Computed values

Formula  Space group  Method  Result
YPd7Sb2  I4/mmm, tetragonal  r2SCAN  electrons per atom (filled shells, Y 4d) 2.0; band centre from the Fermi level (filled shells, Y 4d) -3.03 eV; electrons per atom (filled shells, Pd 4d) 9.3; band centre from the Fermi level (filled shells, Pd 4d) -3.19 eV; electrons per atom (filled shells, Sb 5s) 1.6; band centre from the Fermi level (filled shells, Sb 5s) -10.30 eV
LaYBiO2  I4mm, tetragonal  r2SCAN  electrons per atom (filled shells, La 5d) 1.4; band centre from the Fermi level (filled shells, La 5d) -4.20 eV; electrons per atom (filled shells, La 4f) 0.2; band centre from the Fermi level (filled shells, La 4f) -3.59 eV; electrons per atom (filled shells, Y 4d) 1.3; band centre from the Fermi level (filled shells, Y 4d) -4.21 eV
CaLa2Pd4Ga3  P-4m2, tetragonal  r2SCAN  electrons per atom (filled shells, Ga 4s) 1.3; band centre from the Fermi level (filled shells, Ga 4s) -6.46 eV; electrons per atom (filled shells, Ga 4p) 2.3; band centre from the Fermi level (filled shells, Ga 4p) -2.34 eV
Zn2As2O7  C2/c, monoclinic  r2SCAN  electrons per atom (filled shells, Zn 3d) 9.9; band centre from the valence band top (filled shells, Zn 3d) -4.01 eV; electrons per atom (filled shells, As 4s) 0.5; band centre from the valence band top (filled shells, As 4s) -9.22 eV; electrons per atom (filled shells, As 4p) 1.2; band centre from the valence band top (filled shells, As 4p) -5.21 eV